Computed values

TPSS gives HfTaAlC (P-3m1) (P-3m1 order with 17% unlike pairs) (remark: doubtful: it includes the strain energy of another functional's geometry) an energy relative to the P-3m1 order with 0% unlike pairs of -16.52 meV/atom.

r²SCAN predicts that TiTaAlC (P-3m1, #164) (P-3m1 atomic arrangement with 17% mixed pairs) (remark: doubtful: it includes the strain energy of another functional's geometry) has an energy relative to the P-3m1 order with 0% unlike pairs of -14.12 meV/atom.